DFT results

crystal; symmetry; case; method; remark; electron effective mass m* [m₀]; lab value
Ba3Ti2SnO9; P4/mmm; 4 GPa; DFT-r2SCAN; -; 0.70; -
Ge2CO6; C2; -; DFT-r2SCAN; -; 0.52; -
ordered Ge0.5Si0.5O2; F-43m; -; DFT-PBE; -; 0.48; -
GaIn3O6; R3; on the lattice of ScIn3O6; DFT-PBE; -; 0.13; -
Sc4InN5; R-3m; +1.12% shear strain between [0001] and [1-100]; DFT-PBEsol; doubtful; 0.37; -
ScYAl2O6; P-3m1; -3% biaxial strain in the (0001) plane, other dimensions held; DFT (LDA); -; 1.08; -
ordered Sn0.25Ge0.25Si0.5O2; Pmmm; -; AM05; -; 0.30; -
VCoSi; F-43m; (001)-plane biaxial strain: -3%; DFT-PBEsol; -; 0.21; -
MnZn4S5; P3m1; (11-20)-plane biaxial strain: -1.6%; DFT-PBE; doubtful: the gap is so narrow that the bands may be inverted; 2.31; -
NaMg4LaBi4; P2/m; -; BLYP+D3; -; 0.23; -
MnI2 (manganese(II) iodide); C2/m; -; rev-vdW-DF2; doubtful; 1.39; -
Li2AsPS6; Cm; -; DFT-PBE; -; 2.37; -
Zr2TiSiO8; I-4; -; DFT-PBE; -; 2.43; -
SnO2 (tin dioxide); P6222; -; DFT-PBEsol; -; 0.36; SnO2 (rutile, P42/mnm): electron mass 0.24 m_e
InAl2AsSb2; Cm; -; DFT (LDA); -; 0.07; -
KCaCO3F; P-6m2; -; GLLB-SC; doubtful; 1.88; -
B6N5As; R32; 4.5 GPa; GFN1-xTB (tight binding); -; 0.78; -
HfSn2GeO8; Cmm2; -; LDA+U; -; 0.26; -
Cd2ScAl3O8; R-3m; -; DFT-PBEsol; -; 0.31; -
wurtzite silicon carbide; -; +2.25% shear, axes [1-100] and [0001]; BLYP; -; 0.39; unstrained SiC (phase not stated): electron mass 0.6 m_e (mean value)
Sc2LuAlO6; P-6m2; uniaxial strain ∥ [0001]: +3%, transverse dimensions constant; DFT-PBEsol; -; 0.59; -
ordered K0.5Li0.5TaO3; R3; -; DFT-PBEsol; doubtful: the result may have an error that comes from the set-up or the analysis; 0.88; -
ordered AlP0.25Sb0.75; Pmm2; (001)-plane biaxial strain: +1%; DFT-PBEsol; -; 0.20; -
Ba2YTaF12; C222; -2% [010] uniaxial strain; AM05; doubtful; 6.57; -